Calculated properties

- monoclinic P₂H (C2/m): r²SCAN+rVV10 shifted to the HSE06 gap calculated onset above band gap 0.20 eV, onset of direct absorption at 10 per μm 3.44 eV, direct absorption at 589 nm 0.00 per μm, efficiency of an ideal solar cell 0.5 μm thick by direct absorption 9.8 %
- Ge7Si9 (P1): r²SCAN shifted to the HSE06 gap calculated onset above band gap 1.30 eV, onset of direct absorption at 10 per μm 2.71 eV, direct absorption at 589 nm 0.42 per μm, efficiency of an ideal solar cell 0.5 μm thick by direct absorption 8.3 %
- monoclinic DyLa₂K₃Te₆ (C2/m): r²SCAN+rVV10 shifted to the HSE06 gap (remark: 4f levels left out) calculated onset above band gap 0.65 eV, onset of direct absorption at 10 per μm 2.90 eV, direct absorption at 589 nm 0.00 per μm, efficiency of an ideal solar cell 0.5 μm thick by direct absorption 5.8 %
- NpSn2Cl8 (C2/m): r²SCAN+rVV10 shifted to the HSE06 gap calculated onset above band gap 0.18 eV, onset of direct absorption at 10 per μm 3.33 eV, direct absorption at 589 nm 0.00 per μm, efficiency of an ideal solar cell 0.5 μm thick by direct absorption 7.0 %
- monoclinic InCuSrS₃ (P2₁/m): r²SCAN shifted to the HSE06 gap calculated onset above band gap 0.43 eV, onset of direct absorption at 10 per μm 2.92 eV, direct absorption at 589 nm 1.1 per μm, efficiency of an ideal solar cell 0.5 μm thick by direct absorption 19.0 %
- monoclinic InNa₂AsTe₄ (P2/m): r²SCAN+rVV10 shifted to the HSE06 gap calculated onset above band gap 0.97 eV, onset of direct absorption at 10 per μm 1.80 eV, direct absorption at 589 nm 37 per μm, efficiency of an ideal solar cell 0.5 μm thick by direct absorption 7.4 %
- tetragonal Mg₃EuSiN₄ (I4₁/a): r²SCAN shifted to the HSE06 gap calculated onset above band gap 0.13 eV, onset of direct absorption at 10 per μm 2.37 eV, direct absorption at 589 nm 0.00 per μm, efficiency of an ideal solar cell 0.5 μm thick by direct absorption 16.5 %
- YIn2CrS6 (R3): r²SCAN shifted to the HSE06 gap calculated onset above band gap 0.04 eV, onset of direct absorption at 10 per μm 2.77 eV, direct absorption at 589 nm 0.00 per μm, efficiency of an ideal solar cell 0.5 μm thick by direct absorption 9.4 %